Computed values

amorphous InGaZnO4 of low density (5.24 g/cm³), In atom (bonded to 5 O; 2.87 Å from the defect) at interstitial H (charge -1; as a hydroxyl; nearest metals Zn at 2.4 Å, In at 2.7 Å, Zn at 2.8 Å, In at 2.9 Å and In at 2.9 Å) | r2SCAN (remark: such values missed their lab check, which had only other elements; a learned potential made the glass; it may ionize in a larger cell; metals trap two of the electrons, and in HSE06 such forms are almost never as stable as charge +1) | quadrupole coupling C_Q of ¹¹⁵In: -251 MHz | field-gradient asymmetry η: 0.71
a-InGaO (In:Ga = 3:1), In atom (bonded to 5 O; 3.21 Å from the defect) at an O vacancy (charge +2; the missing O was bonded to 4 In; nearest metals In at 2.4 Å, In at 2.5 Å, In at 2.6 Å, In at 3.1 Å and In at 3.2 Å) | r2SCAN (remark: such values missed their lab check, which had only other elements; a learned potential made the glass; includes a lasting rearrangement of the glass) | quadrupole coupling C_Q of ¹¹⁵In: 174 MHz | field-gradient asymmetry η: 0.30
amorphous 4:1:1 indium-gallium-zinc oxide, In atom (neighbours O at 2.11, 2.11, 2.20, 2.21, 2.27 and 2.38 Å; nearest metal In at 3.30 Å; 2.59 Å from the defect) at interstitial H (charge +1; as a hydroxyl; nearest metals In at 2.3 Å, In at 2.6 Å, Zn at 2.6 Å, In at 2.6 Å and In at 2.8 Å) | LAK on r2SCAN geometries (remark: such values missed their lab check, which had only other elements; a learned potential made the glass) | quadrupole coupling C_Q of ¹¹⁵In: 111 MHz | field-gradient asymmetry η: 0.58
amorphous-phase In2O3, In atom (bonded to 6 O; 3.95 Å from the defect) at an O vacancy holding one H (charge -1; as H on metal; the missing O was bonded to 3 In; nearest metals In at 1.4 Å, In at 1.9 Å, In at 2.3 Å, In at 3.1 Å and In at 3.8 Å) | HSE06 on r2SCAN geometries (remark: such values missed their lab check, which had only other elements; a learned potential made the glass; metals trap two of the electrons, and in HSE06 such forms are almost never as stable as charge +1) | quadrupole coupling C_Q of ¹¹⁵In: 23 MHz
amorphous 2:2:1 indium-gallium-zinc oxide, In atom (bonded to 6 O; 2.70 Å from the defect) at interstitial H (charge -1; as a hydroxyl; nearest metals Ga at 2.7 Å, In at 2.7 Å, In at 2.8 Å, In at 2.9 Å and In at 3.1 Å) | r2SCAN (remark: such values missed their lab check, which had only other elements; a learned potential made the glass; metals trap two of the electrons, and in HSE06 such forms are almost never as stable as charge +1) | quadrupole coupling C_Q of ¹¹⁵In: 293 MHz | field-gradient asymmetry η: 0.57
amorphous 10:1:1 indium-gallium-zinc oxide, In atom (bonded to 6 O; 3.87 Å from the defect) at an O vacancy holding two H (charge +2; as one H on metal and a hydroxyl; the missing O was bonded to 3 In and 1 Zn; nearest metals In at 1.9 Å, In at 2.3 Å, Zn at 2.6 Å, In at 2.8 Å and In at 3.4 Å) | HSE06 on r2SCAN geometries (remark: such values missed their lab check, which had only other elements; a learned potential made the glass) | quadrupole coupling C_Q of ¹¹⁵In: -368 MHz
amorphous 2:1:1 indium-gallium-zinc oxide, In atom (bonded to 6 O at 2.19 to 2.27 Å), undefected host, quenched structure no. 3 | LAK on r2SCAN geometries (remark: such values missed their lab check, which had only other elements; a learned potential made the glass) | quadrupole coupling C_Q of ¹¹⁵In: -107 MHz
amorphous In-Ga-Zn oxide (In:Ga:Zn = 3:1:2), In atom (bonded to 6 O at 2.07 to 2.37 Å), defect-free, quenched sample 1 | LAK on r2SCAN geometries (remark: such values missed their lab check, which had only other elements; a learned potential made the glass) | quadrupole coupling C_Q of ¹¹⁵In: 216 MHz
amorphous In-Ga oxide (In:Ga = 2:1), In atom (bonded to 6 O; 3.28 Å from the defect) at interstitial H (charge -1; as H on metal; nearest metals Ga at 1.5 Å, Ga at 2.6 Å, Ga at 2.9 Å, In at 2.9 Å and In at 3.3 Å) | r2SCAN (remark: such values missed their lab check, which had only other elements; a learned potential made the glass; usually not the lowest form at this charge; includes a lasting rearrangement of the glass) | quadrupole coupling C_Q of ¹¹⁵In: 116 MHz | field-gradient asymmetry η: 0.61
amorphous 2:1:2 indium-gallium-zinc oxide, In atom (bonded to 6 O; 3.56 Å from the defect) at interstitial H (charge -1; as H on metal; nearest metals In at 1.8 Å, Zn at 1.8 Å, In at 3.0 Å, Zn at 3.1 Å and Zn at 3.2 Å) | HSE06 on r2SCAN geometries (remark: such values missed their lab check, which had only other elements; a learned potential made the glass; usually not the lowest form at this charge) | quadrupole coupling C_Q of ¹¹⁵In: -94 MHz
a-InGaO (In:Ga = 1:1), In atom (bonded to 4 O; 3.37 Å from the defect) at interstitial H (charge -1; as H on metal; nearest metals In at 1.8 Å, Ga at 2.3 Å, Ga at 2.9 Å, In at 3.0 Å and Ga at 3.2 Å) | r2SCAN (remark: such values missed their lab check, which had only other elements; a learned potential made the glass; usually not the lowest form at this charge) | quadrupole coupling C_Q of ¹¹⁵In: -334 MHz | field-gradient asymmetry η: 0.67
amorphous 3:1:1 indium-gallium-zinc oxide, In atom (bonded to 6 O; to 5 O without the defect; 2.77 Å from the defect) at interstitial H (charge -1; as a hydroxyl; nearest metals In at 2.7 Å, In at 2.8 Å, In at 2.9 Å, Ga at 2.9 Å and Zn at 3.1 Å) | r2SCAN (remark: such values missed their lab check, which had only other elements; a learned potential made the glass; it may ionize in a larger cell; metals trap two of the electrons, and in HSE06 such forms are almost never as stable as charge +1; includes a lasting rearrangement of the glass) | quadrupole coupling C_Q of ¹¹⁵In: -174 MHz | field-gradient asymmetry η: 0.54